Computed values

Within DFT-r2SCAN, Mn2BiVO6 (Cmcm) is found to have a maximum local spin moment of 4.470 Bohr magnetons.